compound; symmetry; functional; remark; heat of formation [eV/atom]
Zn3SeTe2; C222; HSE; doubtful: it includes the strain energy of another functional's geometry; -0.50